First-principles data

At the PET-OMat-S (machine-learned potential) level, the (100) surface plane of Mg-Pd-Al compound Mg2Pd5Al in #55 (film thickness 10.8 Å) shows a surface energy of 1.37 J m⁻².
At the r2SCAN level, the (110) surface plane of Ca-Nb-Rh compound CaNbRh2 in #123 (film thickness 4.4 Å) shows a surface energy of 1.32 J m⁻².
At the MACE-MPA-0 (machine-learned potential) level, the (100) surface plane of Co-Pt compound CoPt3 in #139 (film thickness 3.8 Å) shows a surface energy of 1.97 J m⁻².
According to r2SCAN+SOC, the (001) surface plane of scandium bismuth telluride (Sc3BiTe2) in #71 (film thickness 6.2 Å) (remark: doubtful: it includes the strain energy of another functional's geometry) has a surface energy of 0.74 J m⁻².
According to SG4, the (0001) surface plane of scandium nickel silicide (Sc2Ni6Si) in #164 (film thickness 15.9 Å) (remark: doubtful: it includes the strain energy of another functional's geometry) has a surface energy of 1.85 J m⁻².
According to PBEsol, the (100) surface plane of Zr-Al compound Zr2Al3 in #43 (film thickness 9.6 Å) has a surface energy of 1.94 J m⁻².
At the r2SCAN level, the (001) surface of Cd4HgO5 in I4/m (7.1 Å film) shows a surface energy of 0.73 J m⁻².
According to OFR2, the (110) surface of IrGaGe2 in Cmcm (10.7 Å film) (remark: doubtful: it includes the strain energy of another functional's geometry) has a surface energy of 1.26 J m⁻².
According to HSE06, the (100) surface plane of sodium indium bromide (Na4InBr5) in #87 (film thickness 19.2 Å) has a surface energy of 0.14 J m⁻².
At the r2SCAN level, the (100) surface of CaCu2As2 in P4/nmm (4.1 Å film) shows a surface energy of 0.68 J m⁻².
At the WC level, the (001) surface plane of Ir-Rh compound IrRh2 in #141 (film thickness 22.8 Å) (remark: doubtful: it includes the strain energy of another functional's geometry) shows a surface energy of 3.12 J m⁻².
According to r2SCAN, the (11-20) surface plane of barium silver silicide (BaAgSi) in #194 (film thickness 4.4 Å) has a surface energy of 0.77 J m⁻².
At the PBEsol level, the (100) surface of Ca2CrN3 in P-1 (9.4 Å film) shows a surface energy of 1.12 J m⁻².
At the HSE06 level, the (110) surface plane of Hf-Pd-Au compound Hf2PdAu3 in #99 (film thickness 4.9 Å) (remark: doubtful: it includes the strain energy of another functional's geometry) shows a surface energy of 1.43 J m⁻².
At the PET-OMat-S (machine-learned potential) level, the (110) surface of ZrRhAs in F-43m (6.4 Å film) shows a surface energy of 1.57 J m⁻².
According to r2SCAN+SOC, the (0001) surface plane of Pt-Ag compound Pt7Ag2 in #162 (film thickness 20.7 Å) (remark: doubtful: it includes the strain energy of another functional's geometry) has a surface energy of 1.40 J m⁻².